SrY2Ge4O12 [P4/nbm], (001) surface / r²SCAN / surface energy 1.23 J m-2
BaHfP2O8 [C2/m] / DD-r2SCANH with spin-orbit coupling / calculated energy gap 8.92 eV
SnHg2Au [Cmce] / r2SCAN+rVV10 / net spin moment 0.00 μ_B/atom
Mo3B2 [P4/mbm] / r²SCAN / volumetric mass density 9.04 g/cm3 / formation energy with respect to competing phases 19 meV atom⁻¹ / atomization energy per atom 6.24 eV/atom / N(EF) 0.47 per eV per atom [expt.: density 9.071 g/cm³ (X-ray density)]
LiTaMo3S8 [P63/mmc] / r²SCAN / ΔHf -1.14 eV/atom
In4Ca3O9 [C2/m] / r2SCAN+rVV10 / volumetric mass density 5.89 g/cm3 / formation energy with respect to competing phases 21 meV atom⁻¹ / atomization energy per atom 5.11 eV/atom
Ce2LiKO5 [I4/mcm] / r²SCAN / volumetric mass density 5.48 g/cm3 / atomization energy per atom 5.71 eV/atom
LaRbGeSeS3 [P21] / r2SCAN+rVV10 / calculated energy gap 2.74 eV